With DFT-r2SCAN, we obtain for Al2In3As2Sb3 [R3m, rhombohedral] (-3% biaxial strain parallel to (0001), zero out-of-plane strain) a calculated band-gap energy of 0.00 eV.